Relaxed structures from a DFT study of gaseous Sc(tBu)Cl2; name: (tert-butyl)dichloroscandium

They can include metastable forms and fragments. An ion may have rearranged or come apart. Learned potentials proposed many of the starting structures.

The neutral form of Sc(tBu)Cl2 (4 C, 2 Cl, 9 H and 1 Sc atoms, singlet), relaxed in ωB97X-D3(BJ):
16
pbc="F F F"
Sc -1.039 0.251 1.63
C -0.644 0.44 -1.474
C -0.049 -0.132 -0.192
C 0.951 0.851 0.45
C 0.574 -1.511 -0.381
H -1.113 1.425 -1.314
H 0.125 0.562 -2.262
H -1.42 -0.23 -1.878
H 0.499 1.853 0.635
H 1.361 0.469 1.414
H 1.839 1.052 -0.172
H -0.172 -2.229 -0.759
H 0.974 -1.922 0.562
H 1.405 -1.488 -1.113
Cl -0.639 -1.296 3.302
Cl -2.653 1.904 1.551

The cation of Sc(tBu)Cl2 (4 C, 2 Cl, 9 H and 1 Sc atoms, charge +1, doublet), relaxed in ωB97X-D3(BJ):
16
pbc="F F F"
Sc -0.268 1.779 -0.557
C 0.817 0.282 1.175
C -0.01 -0.424 0.128
C 0.559 -0.572 -1.26
C -1.145 -1.289 0.556
H 0.199 0.691 1.994
H 1.503 1.067 0.778
H 1.52 -0.428 1.651
H -0.215 -0.811 -2.009
H 1.178 0.287 -1.613
H 1.289 -1.406 -1.284
H -0.756 -2.286 0.847
H -1.868 -1.451 -0.257
H -1.668 -0.877 1.432
Cl -2.432 2.233 -0.307
Cl 1.299 3.205 -1.274

The anion of Sc(tBu)Cl2 (4 C, 2 Cl, 9 H and 1 Sc atoms, charge -1, doublet), relaxed in ωB97X-D3(BJ):
16
pbc="F F F"
Sc -1.048 0.354 1.882
C -0.827 0.458 -1.223
C 0.066 0.004 -0.065
C 1.395 0.759 -0.117
C 0.324 -1.5 -0.199
H -1.024 1.546 -1.195
H -0.362 0.242 -2.216
H -1.81 -0.049 -1.213
H 1.254 1.851 -0.028
H 2.073 0.459 0.702
H 1.941 0.577 -1.075
H -0.611 -2.087 -0.145
H 0.991 -1.88 0.598
H 0.811 -1.753 -1.172
Cl -3.124 -0.873 2.018
Cl -0.047 1.894 3.448

The neutral form of Sc(tBu)Cl (4 C, 1 Cl, 9 H and 1 Sc atoms, doublet), relaxed in ωB97X-D3(BJ):
15
pbc="F F F"
Sc 1.982 0.554 -0.279
C -0.507 1.11 -0.803
C -0.015 -0.115 -0.037
C -0.766 -1.394 -0.351
C 0.057 0.225 1.449
H -0.695 0.891 -1.866
H -1.42 1.567 -0.375
H 0.23 1.963 -0.796
H -0.323 -2.252 0.179
H -1.837 -1.345 -0.065
H -0.725 -1.621 -1.429
H 0.288 -0.656 2.07
H 0.856 0.983 1.693
H -0.863 0.698 1.844
Cl 3.738 -0.608 -1.233

The cation of Sc(tBu)Cl (4 C, 1 Cl, 9 H and 1 Sc atoms, charge +1, singlet), relaxed in ωB97X-D3(BJ):
15
pbc="F F F"
Sc 1.622 1.081 0.035
C -0.724 1.045 -0.801
C -0.047 -0.066 -0.013
C -0.201 -1.478 -0.546
C -0.153 0.114 1.494
H -0.79 0.807 -1.873
H -1.724 1.328 -0.434
H -0.179 2.044 -0.748
H 0.458 -2.176 -0.009
H -1.238 -1.84 -0.434
H 0.059 -1.526 -1.614
H 0.193 -0.776 2.04
H 0.468 0.978 1.899
H -1.158 0.388 1.855
Cl 3.413 0.078 -0.85

The anion of Sc(tBu)Cl (4 C, 1 Cl, 9 H and 1 Sc atoms, charge -1, singlet), relaxed in ωB97X-D3(BJ):
15
pbc="F F F"
Sc 2.379 -0.107 -0.137
C -0.389 1.121 -0.782
C 0.154 0.028 0.142
C -0.466 -1.317 -0.246
C -0.196 0.358 1.594
H -0.144 0.923 -1.841
H -1.5 1.205 -0.713
H 0.024 2.116 -0.534
H -0.11 -2.14 0.401
H -1.579 -1.298 -0.161
H -0.225 -1.596 -1.287
H 0.182 -0.409 2.296
H 0.235 1.324 1.915
H -1.298 0.425 1.75
Cl 2.936 -0.633 -2.398
